DFT results

Within rev-vdW-DF2, BH$_{2}$OC(CH$_{3}$)(CHC(CH$_{3}$)(O)) on the (100) surface of iridium (remark: a bond is so stretched that an adsorbate may be little more than its pieces; a lower, chelated state may have been missed; some starts fell apart, so it may be short-lived) is found to have a r$_{max}$(O–C), adsorbate-internal bonds of 1.43 Å and a d$_{max}$(C-C) within the adsorbate of 1.52 Å.